DFT results

HSE06-D3(BJ)//r2SCAN+rVV10 with a ωB97M-V cluster correction run on (101) surface of α-cristobalite SiO2 with 4.9 Q³ silanols per nm², reaction O-H* + SiH3(NEt2) → O-SiH3* + HNEt2 (first ligand exchange), 1.63 nm² cell (remark: r2SCAN+rVV10 missed its lab check on barriers) finished: forward barrier from the adsorbed state = 0.26 eV, ETS relative to the separated reactants = -0.55 eV, reverse activation barrier Ea,r with respect to the adsorbed products = 0.88 eV, maximum rise in energy from any state to a later one on the full reaction and desorption profile = 0.72 eV
rev-vdW-DF2//r2SCAN+rVV10 run on β-Si3N4(0001) surface with 6.0 OH groups and 6.0 NH groups per nm², etch step (*N)Si(OH)3 + H2O(g) + H2O(g) → *NH + H2O(g) + Si(OH)4(g) (H2O breaking the last Si-N back bond, with a second H2O as the proton's relay; once the site has reacted with 2 H2O), 1.50 nm² cell (remark: r2SCAN+rVV10 missed its lab check on barriers; a higher saddle may lie on the way; the reference surface relaxed to a lower form; the surface is metastable, as it has a lower form) finished: forward barrier from the adsorbed state = 1.79 eV, barrier height relative to the separated reactants = 0.65 eV, reverse activation barrier with respect to the adsorbed final state = 2.10 eV
HSE06-D3(BJ)//r2SCAN+rVV10 run on otherwise H-saturated Ge(001)(2×1), reaction GeH3Cl(g) → GeH3* + Cl* (dissociative adsorption) at the two atoms of one dimer (bare Ge and bare Ge), 2.56 nm² cell (remark: r2SCAN+rVV10 missed its lab check on barriers) finished: Ea (relative to the adsorbed state) = 0.49 eV, transition state energy with respect to the isolated reactants = -0.27 eV, reverse barrier = 1.88 eV, overall activation energy, largest rise from any state to a later one = 0.49 eV
HSE06-D3(BJ)//r2SCAN+rVV10 run on Si(100)-(2×1):H with one H per dimer atom, etch step (*Si)2(*SiH)Si• + SF6(g) → (*Si)2(*SiH)SiF + SF5(g) (the dangling bond taking F from SF6), 1.18 nm² cell (remark: this method missed its lab check on barriers; semilocal DFT tends to lower or remove radicals' barriers) finished: forward barrier from the adsorbed state = 0.59 eV, barrier height relative to the separated reactants = 0.36 eV, reverse activation barrier with respect to the adsorbed final state = 1.99 eV, largest forward energy span between any two states of the reaction profile, including desorption = 0.59 eV
r2SCAN+rVV10 run on otherwise H-passivated InN(0001) slab with the 2×2 N-adatom structure, reaction SiH3* + H* → SiH4(g) (recombinative desorption) at an adatom and the nearest rest atom (N-SiH3 and In-H), 1.30 nm² cell (remark: this method missed its lab check on barriers; the reference surface relaxed to a lower form) finished: reaction barrier = 2.81 eV, Eb,rev referenced to the adsorbed products = 0.01 eV
RPBE//r2SCAN+rVV10 run on hydroxylated α-Al2O3(0001), with 15.3 bridging OH per nm², reaction O-H* + O-Al(OH)2* → (O)2Al(OH)* + H2O (condensation; following O-H* + AlMe3 → O-AlMe2* + CH4 and then O-AlMe2* + H2O → O-AlMe(OH)* + CH4 and then O-AlMe(OH)* + H2O → O-Al(OH)2* + CH4; the grafted Al is bonded to one O and one OH of the surface), 1.37 nm² cell (remark: not checked against measurements) finished: energy barrier = 0.75 eV, reverse activation barrier Ea,r with respect to the adsorbed products = 0.39 eV
rev-vdW-DF2//r2SCAN+rVV10 run on otherwise clean AlAs(110), reaction SH* → S* + H* (decomposition of an adsorbed fragment; the group's H moves to a surface As atom that is three or more bonds from its site, and its S atom bonds to a surface Al atom that is two bonds from its site) at two bonded surface atoms (Al-SH and As-H), 1.36 nm² cell (remark: r2SCAN+rVV10 missed its lab check on barriers; the products lie above the transition state; the saddle covers only part of the step) finished: energy barrier = 0.44 eV
rev-vdW-DF2 on r2SCAN+rVV10 geometries run on a-GeS2, reaction S-S + NH3 → S-NH2 + H-S of one molecule with one S-S bond, at one 2.05 Å bond picked for a low transition state and for a low product, with the attacked S bonded to 1 S and 1 Ge, and the leaving S to 1 S and 1 Ge at an angle of 104° to the bond (remark: barely checked against measurements; a learned potential made the glass; other bonds change too; probably about 0.2 eV too low, to judge by coupled cluster on molecules; includes the molecule's move from another atom, where it may react more easily) finished: activation energy Ea from the lowest-energy pre-reaction state at the bond = 1.90 eV